Computed values

CsTlTiSe3 [C2/m] by r²SCAN+rVV10 shifted to the HSE06 gap → calculated onset above band gap 0.17 eV, onset of direct absorption at 10 per μm 2.52 eV, direct absorption at 589 nm 0.00 per μm, efficiency of an ideal solar cell 0.5 μm thick by direct absorption 14.4 %
triclinic C<sub>14</sub>H<sub>28</sub>CdN<sub>2</sub>O<sub>12</sub>S<sub>2</sub> [P-1] by r²SCAN+rVV10 → energy above hull 122 meV/atom, cohesive energy 4.41 eV/atom, density 1.79 g/cm³
monoclinic K<sub>2</sub>PaF<sub>7</sub> (potassium heptafluoroprotactinate(V)) [C2/c] by r2SCAN → electron mass (along c) 22 m_e
triclinic MnCo<sub>3</sub>La<sub>4</sub>O<sub>12</sub> [P-1] by r²SCAN+U → formation energy -2.7 eV per atom
monoclinic IrCoKCl<sub>6</sub> [C2] by r²SCAN+U+rVV10 → hole mass (at 7° from a) 4.2 m_e, hole mass (along b) 6.1 m_e, hole mass (at 7° from the normal to the ab plane) 7.0 m_e
monoclinic TcYbSi<sub>2</sub>O<sub>7</sub> [C2] by r²SCAN shifted to the HSE06 gap → refractive index at long wavelengths 2.45, electronic permittivity 6.01, refractive index at 589 nm 1.71, birefringence at long wavelengths 1.310, birefringence at 589 nm 0.981, onset of direct absorption at 1 per μm 1.06 eV
TlSn2Cl6 [C2/m] by r²SCAN+rVV10 → daylight through a 10 nm film 97 %, width of hyperbolic range 2.03 eV, mean interband ε2 from 800 to 2500 nm 0.05
triclinic C<sub>28</sub>H<sub>28</sub>Br<sub>2</sub>Cd<sub>2</sub>N<sub>4</sub>O<sub>10</sub> [P-1] by r²SCAN+rVV10 → electron mass (at 3° from a) 4.1 m_e, electron mass (at 23° from the normal to the ac plane) 12 m_e, electron mass (at 10° from the normal to the ab plane) 37 m_e